compound  space group  theory  volume [Å³/atom]
LiF5  I41/amd, no. 141  PET-MAD-S 1.6 (machine-learned potential)  11.8